C occupying one O site near the interface between (001)-oriented bixbyite In$_{2}$O$_{3}$ and an amorphous Al$_{2}$O$_{3}$ overlayer, distance to interface 1: 6.2 Å, bixbyite In$_{2}$O$_{3}$ side
functional: HSE06 hybrid DFT
remark: one site in one model; a metastable level; a nearby site is lower; a lower state of another sort isn't counted; includes a wider rearrangement of the stack; an unsure charge correction; this method missed its lab check
thermodynamic charge transition level ε(+4/+3) above the valence-band maximum of bixbyite In$_{2}$O$_{3}$: 2.47 eV